Simulation summary

ZrMnTe₄ (No. 164), on the lattice of TiMnTe4 by HSE -> calculated band gap 0.00 eV
InGaAlTe₄ (No. 81), P-4 order with 67% unlike pairs by GGA-PBEsol -> calculated density 5.137 g/cm³, average distance from each atom to its closest neighbor 2.680 Å, lattice parameter along the a axis 6.434 Å, cell length c 11.28 Å
TiRu₆Si₅ (No. 65), -1% uniaxial strain along [010] by r²SCAN -> average DOS within approximately ±0.4 eV of the Fermi level 0.168 states/eV per atom, strain energy E_s 1.206 meV/atom, stress along the uniaxial loading direction (positive for tension) -2.988 GPa
ordered PbCd₃S₃.₅Se₀.₅ (No. 156) by SevenNet-0 (machine-learned potential) -> ΔE_f -0.58 eV/atom
IrCu₂Ni (No. 139), -2.4% biaxial strain in the (100) plane by PBEsol+DMFT -> largest long-lived d-shell local moment in the paramagnetic state 0.264 μB, max. d-shell μ_inst 1.023 μB, effective mass enhancement 1.317
Zr₃SnSe₆Te₂ (No. 1) by r²SCAN+D3(BJ) -> largest Se–ligand distance in the first coordination shell 2.859 Å
Au₆CuAl₂ (No. 12), +1.2% biaxial strain in the (001) plane by GGA-PBEsol -> average DOS within approximately ±0.2 eV of the Fermi level 0.277 states/eV per atom, strain energy E_s 1.436 meV/atom, mean in-plane stress σ_∥ (positive = tensile) 1.246 GPa
Ta₃Pt₄Cu (No. 47) by GGA-PBEsol -> ΔE_f -0.51 eV/atom
CaLaIr₄As₄ (No. 123), +3% biaxial strain in the (001) plane by PET-MAD-S 1.6 (machine-learned potential) -> cell volume per atom 19.3 Å3/atom
CoNiPt6 (I4/mmm) by MACE-MPA-0 (machine-learned potential) -> arithmetic mean of the Voigt and Reuss shear moduli 78.56 GPa, E_VRH 213.6 GPa, elastic stiffness coefficient c11 331.5 GPa, elastic stiffness coefficient c12 223.7 GPa, elastic stiffness coefficient c13 213.9 GPa, elastic stiffness coefficient c33 317.0 GPa
Ta₂FeIr₂CoAl₂ (No. 115) by HSE (remark: doubtful) -> cell volume per atom 14.5 Å3/atom
BaAu3Ge (I4mm) by r²SCAN -> average DOS within approximately ±0.2 eV of the Fermi level 0.429 states/eV per atom
ordered W₀.₅Mo₀.₅S₀.₅Se₁.₅ (No. 11), at 1 GPa by vdW-DF2 -> cell volume per atom 22.4 Å3/atom
ZrGeSeTe3 (Cmc21) by r²SCAN+D3(BJ) -> direction-averaged hole mass m_h (harmonic mean) 0.508 mₑ
Pt₅Zn₃ (No. 65), +2% uniaxial strain along [001] by MACE-MPA-0 (machine-learned potential) -> cell volume per atom 14.9 Å3/atom
Mg₂GdLi (No. 139) by r²SCAN -> bulk modulus 31 GPa
SnPt4S7Se3 (P3m1), at 1.5 GPa by r²SCAN+D3(BJ) -> volumetric change -4.245 %
VAu₃ (No. 221), on the lattice of VRh3 by r²SCAN -> net spin moment 0.91 Bohr magnetons per atom
YBa₂Ag₃O₆ (No. 123), at 16 GPa by MS2 -> average DOS within approximately ±0.4 eV of the Fermi level 0.104 states/eV per atom
ordered Mg₀.₂₅Cd₀.₇₅Se (No. 115) by HSE12 -> calculated smallest valence-to-conduction band gap at the same k-point 2.228 eV
Ir₃Co (No. 139), +2% uniaxial strain along [001] by r²SCAN -> net spin moment 0.63 Bohr magnetons per atom
Sc6SiTe4S (C2/m) by GGA-PBEsol -> cell volume per atom 22.5 Å3/atom
Sr₂PtNiO₆ (No. 148), -1.5% biaxial strain in the (11-20) plane, other dimensions held by GGA-PBEsol (remark: doubtful: the gap is so narrow that the bands may be crossed or inverted) -> calculated smallest valence-to-conduction band gap at the same k-point 0.161 eV
FeSb₂O₆ (No. 162), P-31m order with 33% unlike pairs by HSE (remark: doubtful: it includes the strain energy of another functional's geometry) -> ΔE_f -1.35 eV/atom